Calculated properties

[HSE06 on r2SCAN geometries] reduced-density amorphous InGaZnO4 (ρ = 5.53 g cm⁻³), O atom (neighbours Ga at 1.81 Å (which has 4 O), Ga at 1.88 Å (4 O), In at 2.18 Å (4 O); 3.3 Å from the defect) at an O vacancy with one H 2.4 Å away (charge 0; as H on metal; the missing O was bonded to 2 In and 1 Zn; the metals nearest to the vacant site are In at 1.9 Å, In at 2.3 Å, Zn at 2.4 Å, In at 3.2 Å and Zn at 3.3 Å) (remark: a learned potential made the glass; this form is never the stable one in HSE06): l = 0 component of the spin population in the atom's PAW augmentation sphere = 0.007 electrons, p spin population ρp inside the atom's PAW sphere = 0.032 electrons
[HSE06 on r2SCAN geometries] amorphous GaZnO_x (Ga/Zn = 1/1), H atom (neighbours Ga at 1.67 Å (which has 3 O), Ga at 1.79 Å (3 O); nearest O at 2.68 and 2.70 Å) at an O vacancy holding one H (charge 0; as H on metal; the missing O was bonded to 2 Ga and 1 Zn; nearest metals Ga at 1.9 Å, Ga at 2.0 Å, Zn at 3.4 Å, Ga at 3.7 Å and Ga at 3.7 Å) (remark: a learned potential made the glass; this form is never the stable one in HSE06): l = 0 component of the spin population in the atom's PAW augmentation sphere = 0.001 electrons
[r²SCAN] amorphous In-Ga-Zn oxide (In:Ga:Zn = 1:2:1), H atom (neighbours Ga at 1.58 Å (which has 3 O), Ga at 1.99 Å (3 O); nearest O at 2.66 and 2.67 Å) at an O vacancy holding one H (charge 0; as H on metal; the missing O was bonded to 2 Ga and 1 Zn; nearest metals Ga at 1.7 Å, Ga at 1.9 Å, Zn at 2.6 Å, Ga at 3.0 Å and Ga at 3.2 Å) (remark: a learned potential made the glass; it may ionize in a larger cell; this form is never the stable one in HSE06): l = 0 component of the spin population in the atom's PAW augmentation sphere = 0.007 electrons
[r²SCAN] amorphous InGaO_x (In/Ga = 1/2), Ga atom (neighbours O at 1.82, 1.86, 1.88 and 1.89 Å; nearest metal Ga at 3.04 Å; 2.93 Å from the defect) at an O vacancy with one H 3.7 Å away (charge 0; as H on metal; the missing O was bonded to 3 Ga; the metals nearest to the vacant site are Ga at 1.7 Å, In at 2.2 Å, In at 2.3 Å, In at 3.0 Å and Ga at 3.4 Å) (remark: a learned potential made the glass; this form is never the stable one in HSE06): l = 0 component of the spin population in the atom's PAW augmentation sphere = 0.005 electrons, p spin population ρp inside the atom's PAW sphere = 0.005 electrons, atomic d spin population ρd within the PAW radius = 0.001 electrons
[LAK on r2SCAN geometries] amorphous GaZnO_x (Ga/Zn = 1/2), Ga atom (neighbours O at 1.84, 1.87 and 1.89 Å; nearest metal Zn at 2.57 Å; 2.09 Å from the defect) with the most spin in its sphere at an O vacancy (charge +1; the missing O was bonded to 2 Ga and 1 Zn; nearest metals Zn at 1.4 Å, Ga at 2.1 Å, Ga at 2.5 Å, Ga at 2.7 Å and Ga at 3.3 Å) (remark: a learned potential made the glass; this form is never the stable one in HSE06): l = 0 component of the spin population in the atom's PAW augmentation sphere = 0.102 electrons, p spin population ρp inside the atom's PAW sphere = 0.121 electrons, atomic d spin population ρd within the PAW radius = 0.004 electrons
[r²SCAN] amorphous mixed oxide of indium, gallium and zinc in the atomic proportions 1:1:2, In atom (neighbours O at 2.10, 2.11, 2.12, 2.14 and 2.36 Å; nearest metal Ga at 3.22 Å; 4.22 Å from the defect) at an O vacancy with one H 3.6 Å away (charge 0; as H on metal; the missing O was bonded to 1 In, 1 Ga and 2 Zn; the metals nearest to the vacant site are In at 2.0 Å, In at 2.0 Å, Zn at 2.1 Å, Ga at 2.6 Å and Zn at 3.3 Å) (remark: a learned potential made the glass; it may ionize in a larger cell; this form is never the stable one in HSE06): l = 0 component of the spin population in the atom's PAW augmentation sphere = 0.006 electrons, p spin population ρp inside the atom's PAW sphere = 0.002 electrons, atomic d spin population ρd within the PAW radius = 0.000 electrons
[HSE06 on r2SCAN geometries] amorphous mixed oxide of indium, gallium and zinc in the atomic proportions 2:1:1, H atom (neighbours Ga at 1.70 Å (which has 4 O), In at 2.04 Å (2 O); nearest O at 2.54 and 2.68 Å) at an O vacancy holding one H (charge 0; as H on metal; the missing O was bonded to 1 In, 1 Ga and 1 Zn; nearest metals Ga at 1.7 Å, Zn at 1.9 Å, In at 2.5 Å, In at 3.7 Å and In at 3.9 Å) (remark: a learned potential made the glass; it may ionize in a larger cell; this form is never the stable one in HSE06): l = 0 component of the spin population in the atom's PAW augmentation sphere = 0.019 electrons
[LAK on r2SCAN geometries] amorphous InZnO_x (In/Zn = 5/1), In atom (neighbours O at 2.04, 2.04 and 2.15 Å; nearest metal Zn at 3.13 Å; 2.71 Å from the defect) with the most spin in its sphere at an O vacancy holding one H (charge 0; as H on metal; the missing O was bonded to 4 In; nearest metals In at 1.8 Å, In at 2.4 Å, In at 2.7 Å, In at 2.7 Å and Zn at 3.4 Å) (remark: a learned potential made the glass; it may ionize in a larger cell; this form is never the stable one in HSE06): l = 0 component of the spin population in the atom's PAW augmentation sphere = 0.120 electrons, p spin population ρp inside the atom's PAW sphere = 0.104 electrons, atomic d spin population ρd within the PAW radius = -0.002 electrons
[r²SCAN] amorphous GaZnO_x (Ga/Zn = 2/1), Zn atom (neighbours O at 1.89, 2.00, 2.00 and 2.11 Å; nearest metal Ga at 3.11 Å; 5.13 Å from the defect) at an O vacancy holding one H (charge 0; as H on metal; the missing O was bonded to 3 Ga; nearest metals Ga at 2.2 Å, Ga at 2.3 Å, Ga at 2.4 Å, Ga at 2.7 Å and Zn at 3.0 Å) (remark: a learned potential made the glass; this form is never the stable one in HSE06): l = 0 component of the spin population in the atom's PAW augmentation sphere = 0.004 electrons, p spin population ρp inside the atom's PAW sphere = 0.002 electrons, atomic d spin population ρd within the PAW radius = 0.001 electrons
[LAK on r2SCAN geometries] amorphous mixed oxide of indium, gallium and zinc in the atomic proportions 4:2:3, In atom (neighbours O at 2.07, 2.08, 2.08, 2.23 and 2.38 Å; nearest metal In at 2.97 Å; 6.09 Å from the defect) at an O vacancy holding one H (charge 0; as H on metal; the missing O was bonded to 2 In and 1 Zn; nearest metals Zn at 1.8 Å, In at 1.8 Å, In at 3.3 Å, Ga at 3.5 Å and In at 3.5 Å) (remark: a learned potential made the glass; it may ionize in a larger cell; this form is never the stable one in HSE06): l = 0 component of the spin population in the atom's PAW augmentation sphere = 0.002 electrons, p spin population ρp inside the atom's PAW sphere = -0.002 electrons, atomic d spin population ρd within the PAW radius = 0.001 electrons
[LAK on r2SCAN geometries] amorphous InZnO_x (In/Zn = 2/1), In atom (neighbours O at 2.13, 2.17, 2.17 and 2.18 Å; nearest metal Zn at 3.10 Å; 2.05 Å from the defect) with the most spin in its sphere at an O vacancy holding one H (charge 0; as H on metal; the missing O was bonded to 2 In and 1 Zn; nearest metals In at 2.1 Å, In at 2.2 Å, Zn at 2.8 Å, In at 3.5 Å and Zn at 3.7 Å) (remark: a learned potential made the glass; it may ionize in a larger cell; this form is never the stable one in HSE06): l = 0 component of the spin population in the atom's PAW augmentation sphere = 0.169 electrons, p spin population ρp inside the atom's PAW sphere = 0.095 electrons, atomic d spin population ρd within the PAW radius = -0.002 electrons
[LAK on r2SCAN geometries] amorphous Ga-Zn oxide (Ga:Zn = 1:5), Zn atom (neighbours O at 1.94, 1.97, 2.04 and 2.05 Å; nearest metal Ga at 3.18 Å; 5.08 Å from the defect) at an O vacancy holding one H (charge 0; as H on metal; the missing O was bonded to 2 Ga and 1 Zn; nearest metals Ga at 1.9 Å, Ga at 2.1 Å, Zn at 2.5 Å, Zn at 2.8 Å and Zn at 2.8 Å) (remark: a learned potential made the glass; it may ionize in a larger cell; this form is never the stable one in HSE06): l = 0 component of the spin population in the atom's PAW augmentation sphere = 0.002 electrons, p spin population ρp inside the atom's PAW sphere = 0.001 electrons, atomic d spin population ρd within the PAW radius = 0.001 electrons
[HSE06 on r2SCAN geometries] amorphous In-Ga-Zn oxide (In:Ga:Zn = 1:3:2), O atom (neighbours Ga at 1.84 Å (which has 3 O), Ga at 1.88 Å (4 O), Zn at 2.02 Å (4 O); 3.26 Å from the defect) at an O vacancy with one H 3.9 Å away (charge 0; as H on metal; the missing O was bonded to 2 Ga and 1 Zn; the metals nearest to the vacant site are Zn at 1.4 Å, Ga at 1.9 Å, Ga at 2.3 Å, Zn at 3.1 Å and Zn at 3.7 Å) (remark: a learned potential made the glass; this form is never the stable one in HSE06): l = 0 component of the spin population in the atom's PAW augmentation sphere = 0.004 electrons, p spin population ρp inside the atom's PAW sphere = 0.051 electrons
[r²SCAN] amorphous mixed oxide of indium, gallium and zinc in the atomic proportions 5:1:6, O atom (neighbours Zn at 1.97 Å (which has 5 O), In at 2.20 Å (6 O), In at 2.27 Å (4 O), In at 2.28 Å (5 O); 3.11 Å from the defect) at an O vacancy holding one H (charge 0; as H on metal; the missing O was bonded to 2 In and 2 Zn; nearest metals Zn at 1.9 Å, In at 2.0 Å, In at 2.0 Å, Zn at 2.3 Å and Zn at 3.1 Å) (remark: a learned potential made the glass; it may ionize in a larger cell; this form is never the stable one in HSE06): l = 0 component of the spin population in the atom's PAW augmentation sphere = 0.009 electrons, p spin population ρp inside the atom's PAW sphere = 0.089 electrons
[r²SCAN] amorphous mixed oxide of indium, gallium and zinc in the atomic proportions 2:1:3, H atom (neighbours In at 1.90 Å (which has 5 O), In at 2.06 Å (5 O); nearest O at 2.60 and 2.72 Å) at an O vacancy holding one H (charge 0; as H on metal; the missing O was bonded to 1 In and 2 Zn; nearest metals Zn at 1.9 Å, In at 2.2 Å, Zn at 2.2 Å, In at 2.8 Å and Zn at 3.1 Å) (remark: a learned potential made the glass; it may ionize in a larger cell; this form is never the stable one in HSE06): l = 0 component of the spin population in the atom's PAW augmentation sphere = 0.023 electrons
[r²SCAN] amorphous mixed oxide of indium, gallium and zinc in the atomic proportions 1:4:1, In atom (neighbours O at 2.03, 2.09, 2.14, 2.24 and 2.46 Å; nearest metal Ga at 3.19 Å; 2.17 Å from the defect) at an O vacancy with one H 2.3 Å away (charge 0; as H on metal; the missing O was bonded to 1 In and 2 Ga; the metals nearest to the vacant site are Ga at 1.7 Å, Ga at 2.0 Å, In at 2.2 Å, Zn at 3.1 Å and Ga at 3.2 Å) (remark: a learned potential made the glass; this form is never the stable one in HSE06): l = 0 component of the spin population in the atom's PAW augmentation sphere = 0.007 electrons, p spin population ρp inside the atom's PAW sphere = 0.005 electrons, atomic d spin population ρd within the PAW radius = 0.003 electrons